Crystal & Space group & System & Method & Remark & Threshold energy hν for an absorption coefficient of 1 per micron [eV] \\
\hline
β-P4S5 & - & gap: HSE06, wavelength: 589, thickness: 500 & r2SCAN+D4 with independent particles and HSE06's gap, where absorption reaches 1 per μm & - & 3.22 \\
FeNaO2 & Fd-3m & gap: own, wavelength: 589, thickness: 500 & r2SCAN+U with independent particles and r2SCAN+U's gap, where absorption reaches 1 per μm & by direct transitions alone, 0.22 eV above the indirect gap & 2.19 \\
Ge2SeS & Pmn21 & gap: HSE06, wavelength: 589, thickness: 500 & r2SCAN+rVV10 with independent particles and HSE06's gap, where absorption reaches 1 per μm & by direct transitions alone, 0.45 eV above the indirect gap & 1.95 \\
NbAg3Se4 & P-43m & gap: HSE06, wavelength: 589, thickness: 500 & r2SCAN+rVV10 with independent particles and HSE06's gap, where absorption reaches 1 per μm & by direct transitions alone, 0.47 eV above the indirect gap & 2.65 \\
HgCu2I4 & I-42m & gap: HSE06, wavelength: 1550, thickness: 500 & r2SCAN+rVV10 with independent particles and HSE06's gap, where absorption reaches 1 per μm & - & 1.65 \\
Pd2NaCs3H4 & Cmcm & gap: HSE06, wavelength: 589, thickness: 500 & r2SCAN with independent particles and HSE06's gap, where absorption reaches 1 per μm & - & 1.55 \\
PdRb2S6 & P42/m & gap: HSE06, wavelength: 589, thickness: 500 & r2SCAN+rVV10 with independent particles and HSE06's gap, where absorption reaches 1 per μm & by direct transitions alone, 0.49 eV above the indirect gap & 2.46 \\
CrTlF3 & I4/mcm & gap: HSE06, wavelength: 589, thickness: 500 & r2SCAN+U with independent particles and HSE06's gap, where absorption reaches 1 per μm & by direct transitions alone, 0.23 eV above the indirect gap & 2.67 \\
Li2SrMgP2O8 & P-3 & gap: HSE06, wavelength: 589, thickness: 500 & r2SCAN with independent particles and HSE06's gap, where absorption reaches 1 per μm & 0.71 eV above the gap & 8.55 \\
BaBiO2I & Cmcm & gap: HSE06, wavelength: 589, thickness: 500 & r2SCAN+rVV10 with independent particles and HSE06's gap, where absorption reaches 1 per μm & by direct transitions alone, 0.46 eV above the indirect gap & 4.42 \\
AlBa2H7 & C2/c & gap: G0W0, wavelength: 589, thickness: 500 & r2SCAN with independent particles and G0W0's gap, where absorption reaches 1 per μm & by direct transitions alone, 0.15 eV above the indirect gap & 5.21 \\
Ag2SrSiS4 & I-42m & gap: HSE06, wavelength: 589, thickness: 500 & r2SCAN+rVV10 with independent particles and HSE06's gap, where absorption reaches 1 per μm & by direct transitions alone, 1.43 eV above the indirect gap & 3.17 \\
spinel Cr2MgO4 & - & gap: HSE06, wavelength: 589, thickness: 500 & r2SCAN+U with independent particles and HSE06's gap, where absorption reaches 1 per μm & - & 5.10 \\
BaHgC2O6 & P21/c & gap: HSE06, wavelength: 589, thickness: 500 & r2SCAN with independent particles and HSE06's gap, where absorption reaches 1 per μm & by direct transitions alone, 0.47 eV above the indirect gap & 5.28 \\
KGeCl3 & P21/m & gap: G0W0, wavelength: 589, thickness: 500 & r2SCAN with independent particles and G0W0's gap, where absorption reaches 1 per μm & by direct transitions alone, 0.02 eV above the indirect gap & 6.03 \\
HfAsO4Cl & P4/nmm & gap: HSE06, wavelength: 589, thickness: 500 & r2SCAN with independent particles and HSE06's gap, where absorption reaches 1 per μm & - & 6.88 \\